Al2 La1 Lu1 O6 (space group P4/mmm) was studied in rSCAN, where its orientationally averaged effective hole mass (harmonic average) equals 1.397 m_0.

Within PBE+D3(BJ), Cd1 Mg1 O3 Zn1 (space group P3m1) (-1.5% uniaxial strain along [1-100]) is found to have an orientationally averaged effective hole mass (harmonic average) of 1.155 m_0, a total energy per atom referenced to zero strain of 1.442 meV/atom and a uniaxial stress (tension positive) of -2.841 GPa.

Within WC, ordered Sn0.5Ge0.5Se (space group Pmn2_1) (-0.8% biaxial strain in the (010) plane) (remark: doubtful: the gap is so narrow that the bands may be inverted) is found to have an orientationally averaged effective hole mass (harmonic average) of 0.207 m_0.

Fe2 Hf1 O6 Sr1 (space group R3) (+2% biaxial strain in the (0001) plane) was studied in optB88-vdW (remark: doubtful), where its orientationally averaged effective hole mass (harmonic average) equals 3.086 m_0.

ordered WS1.75Te0.25 (space group P3m1) was studied in GFN1-xTB (tight binding) (remark: doubtful), where its orientationally averaged effective hole mass (harmonic average) equals 0.955 m_0.

Within DFT-LDA, Cd1 Hg2 S8 Zn5 (space group Pm) is found to have an orientationally averaged effective hole mass (harmonic average) of 0.321 m_0.

Within revPBE, low quartz (silicon dioxide) (-1.2% biaxial strain in the (0001) plane) (remark: doubtful) is found to have an orientationally averaged effective hole mass (harmonic average) of 3.379 m_0.

CuBiF4 (space group R-3m) was studied in TPSS (remark: doubtful), where its orientationally averaged effective hole mass (harmonic average) equals 6.734 m_0.

Ge1 H2 Hg1 O4 (space group Pmc2_1) was studied in DFT (PBEsol), where its orientationally averaged effective hole mass (harmonic average) equals 1.690 m_0.

Within GLLB-SC, Pb2ZrTiO6 (PZT 50/50) (space group P4mm) (-1% biaxial strain in the (100) plane) is found to have an orientationally averaged effective hole mass (harmonic average) of 0.619 m_0.

ordered Al0.75In0.25N (space group Pm-3m) (at 6 GPa) was studied in DFT (PBE) (remark: doubtful), where its orientationally averaged effective hole mass (harmonic average) equals 0.413 m_0.

Within rSCAN, lonsdaleite (C) (space group P63/mmc) (-1% biaxial strain in the (0001) plane) is found to have an orientationally averaged effective hole mass (harmonic average) of 0.426 m_0, a total energy per atom referenced to zero strain of 6.040 meV/atom and an average of the two in-plane principal stresses (tension taken as positive) of -14.24 GPa. Experimentally, unstrained C (diamond, Fd-3m) has a hole mass of 0.75 m_e (300 K, density-of-states).

Within DFT (PBE), Ag3 Nb1 S4 (space group P-43m) is found to have an orientationally averaged effective hole mass (harmonic average) of 0.822 m_0, an isotropic shear modulus μ (Hill approximation) of 12.63 GPa, an E_Hill of 32.95 GPa, a second-order elastic constant C11 of 58.27 GPa and a second-order elastic constant C12 of 12.90 GPa.

Within r2SCAN meta-GGA, NaLaScNbO6 (space group C2/m) (remark: doubtful) is found to have an orientationally averaged effective hole mass (harmonic average) of 2.766 m_0.

In8GeSiO16 (space group P-1) was studied in DFT (PBE) (remark: doubtful), where its orientationally averaged effective hole mass (harmonic average) equals 5.001 m_0.

Within RPBE, InNbC2 (space group P63mc) (+2.4% biaxial strain in the (11-20) plane) is found to have an orientationally averaged effective hole mass (harmonic average) of 1.738 m_0.

ordered Ti0.75Zr0.25O2 (space group Pmm2) (on the lattice of Hf3ZrO8) was studied in DFT (PBE) (remark: doubtful), where its orientationally averaged effective hole mass (harmonic average) equals 1.565 m_0.

Within r2SCAN meta-GGA, Ba2 O6 Pb1 Zr1 (space group Fm-3m) (+1.5% biaxial strain in the (111) plane, other dimensions held) (remark: doubtful) is found to have an orientationally averaged effective hole mass (harmonic average) of 1.348 m_0.

Within LAK, Y2HfZrO7 (space group Cm) (on the lattice of Y2HfGeO7) (remark: doubtful) is found to have an orientationally averaged effective hole mass (harmonic average) of 1.857 m_0.

Within DFT (PBE), MgZn3Cd2O6 (space group Cm) (+1% biaxial strain in the (100) plane) is found to have an orientationally averaged effective hole mass (harmonic average) of 0.412 m_0, a total energy per atom referenced to zero strain of 1.061 meV/atom and an average of the two in-plane principal stresses (tension taken as positive) of 1.331 GPa.

B6P5N (space group Cm) (+3% shear strain between [100] and [010]) was studied in r2SCAN meta-GGA, where its orientationally averaged effective hole mass (harmonic average) equals 0.303 m_0, its total energy per atom referenced to zero strain equals 5.816 meV/atom and its τ equals 5.864 GPa.

Ge1 Mg1 O6 Si1 Zn1 (space group R3) (+3% biaxial strain in the (0001) plane, other dimensions held) was studied in r2SCAN meta-GGA (remark: doubtful), where its orientationally averaged effective hole mass (harmonic average) equals 3.390 m_0.

O8 Sc1 Si2 Ta1 (space group I-4m2) was studied in DFT (PBEsol) (remark: doubtful), where its orientationally averaged effective hole mass (harmonic average) equals 2.491 m_0.

chalcopyrite BeSiN2 (space group I-42d) (-0.8% uniaxial strain along [001]) was studied in DFT (PBEsol), where its orientationally averaged effective hole mass (harmonic average) equals 0.770 m_0, its total energy per atom referenced to zero strain equals 0.520 meV/atom and its uniaxial stress (tension positive) equals -2.385 GPa.

Within GLLB-SC, Ga3AlP4 (space group P3m1) is found to have an orientationally averaged effective hole mass (harmonic average) of 0.332 m_0.

C1 Cs1 N1 S1 (space group Pnma) (+1% biaxial strain in the (001) plane, other dimensions held) was studied in DFT (PBEsol) (remark: doubtful), where its orientationally averaged effective hole mass (harmonic average) equals 5.228 m_0.

Within DFT (PBEsol), Sr2HfZrO6 (space group P4/mmm) (at 10 GPa) (remark: doubtful) is found to have an orientationally averaged effective hole mass (harmonic average) of 1.174 m_0.

Within PBE+D3(BJ), Mo3 S3 Se3 Te2 W1 (space group Pm) is found to have an orientationally averaged effective hole mass (harmonic average) of 3.179 m_0.

Within TASK, cubic CsGeBr3 (space group Pm-3m) is found to have an orientationally averaged effective hole mass (harmonic average) of 0.074 m_0.

Within DFT (PBE), Ag1 La1 O7 Ta2 (space group I-4m2) (-3% uniaxial strain along [110]) (remark: doubtful) is found to have an orientationally averaged effective hole mass (harmonic average) of 5.189 m_0.

Within r2SCAN+rVV10, an isolated sheet of Bi1 Mn1 Sb1 Te4 (+2.4% biaxial strain in its plane) is found to have an orientationally averaged effective hole mass (harmonic average) of 0.302 m_0 and a maximum local spin moment of 4.378 Bohr magnetons.

Within DFT-LDA, Ca2SbH (space group P-6m2) (at 6 GPa) is found to have an orientationally averaged effective hole mass (harmonic average) of 0.894 m_0.